Computed values

According to r²SCAN, Sc2CuZn16 in R3m has a maximum ρλ over the transport axes of 20.6 ×10⁻¹⁶ Ω m².